formula & symmetry & system & theory & remark & result \\
\hline
HfAgZn & P$\bar{6}$2m & neutral Ag vacancy defect (VAg) (next to 2 Ag, 3 Hf and 6 Zn), 27-atom cell & GGA-PBEsol & - & N(E) within ~0.4 eV of E$_F$ 0.627 states/eV per atom \\
La8Bi4SbTe3 & R-3m & neutral Te vacancy, 32-atom cell & GGA-PBEsol & - & N(E) within ~0.4 eV of E$_F$ 0.519 states/eV per atom \\
Nb$_8$N & P4$_2$/mnm & F incorporated on the N sublattice (FN), 1 in 4 & r²SCAN+SOC & - & N(E) within ~0.4 eV of E$_F$ 0.831 states/eV per atom \\
Hf$_3$Zr$_2$C$_2$N$_3$ & C2/m & Ti incorporated on the Zr sublattice (TiZr), 1 in 6 & r²SCAN+SOC & - & N(E) within ~0.4 eV of E$_F$ 0.226 states/eV per atom \\
V$_3$C & Pmmn & neutral native C interstitial ($\mathrm{C_{i}}$), 32-atom cell & HSE & - & N(E) within ~0.4 eV of E$_F$ 0.379 states/eV per atom \\
Y$_4$Ni$_2$Ru$_2$Ga & Cm & - & HSEsol & - & N(E) within ~0.4 eV of E$_F$ 0.504 states/eV per atom \\
PdNi$_4$Cu$_3$ & P2/c & In incorporated on the Pd sublattice (InPd), 1 in 4 & r²SCAN & - & N(E) within ~0.4 eV of E$_F$ 0.854 states/eV per atom; total magnetization of the cell 9.629 Bohr magnetons; max. atomic spin moment m$_s$ 0.712 Bohr magnetons \\
zirconium(IV) telluride (ZrTe$_2$) & Cmc2$_1$ & - & HSE06+D3(BJ) & doubtful & N(E) within ~0.4 eV of E$_F$ 0.182 states/eV per atom \\